First-principles data

SnSSe, two-dimensional crystal; HISS; electron affinity (EA): 5.0 eV
Ag$_2$GeSTe$_2$ (010) surface (Cmc2$_1$, No. 36), slab thickness = 7.3 Å; HSE12s; electron affinity (EA): 4.3 eV
NaFeGe$_2$O$_6$ (001) surface (C2/c, No. 15), slab thickness = 5.3 Å; PBEsol (remark: not the ground state); electron affinity (EA): 6.0 eV
magnesium tantalum nitride (Mg$_2$TaN$_3$) (Cmc2$_1$, No. 36), (100)-oriented surface, slab thickness = 5.1 Å; rev-vdW-DF2; electron affinity (EA): 2.5 eV
potassium dichloroiodate(I) (C2/c, No. 15), (001)-oriented surface, slab thickness = 13.0 Å; PBEsol; electron affinity (EA): 4.0 eV
Cs$_2$NbBr$_2$I$_4$ (110) surface (C2/m, No. 12), slab thickness = 13.6 Å; TASK; electron affinity (EA): 3.6 eV
trizirconium tetranitride (11$\bar{2}$0) surface (R$\bar{3}$m, No. 166), slab thickness = 8.5 Å; HLE16; electron affinity (EA): 2.8 eV
calcium gold bismuth selenide (CaAuBiSe$_3$) (P2$_1$/m, No. 11), (100)-oriented surface, slab thickness = 15.1 Å; r2SCAN; electron affinity (EA): 4.3 eV